At the DFT (r2SCAN) level, Ag3AuZn (space group Cm) shows an average nearest-neighbor distance around Au (CN = 12) of 2.870 Å and an average nearest-neighbor distance around Zn (CN = 12) of 2.862 Å.
According to DFT (r2SCAN), Ag4AlAu4 (space group Cm) has an average nearest-neighbor distance around Au (CN = 12) of 2.897 Å.
At the DFT (r2SCAN) level, Au2Cu7Ti (space group C2/m) shows an average nearest-neighbor distance around Au (CN = 12) of 2.665 Å and an average nearest-neighbor distance around Cu (CN = 12) of 2.654 Å.
At the DFT (r2SCAN) level, Ag12In3Au (space group Fmm2) shows an average nearest-neighbor distance around Au (CN = 12) of 2.928 Å.
At the DFT-PBEsol level, Mg3Pd5AuZn3 (space group Imm2) shows an average nearest-neighbor distance around Au (CN = 12) of 2.785 Å.
According to DFT (r2SCAN), Au3Pd3V2 (space group Fmmm) has an average nearest-neighbor distance around Au (CN = 12) of 2.822 Å.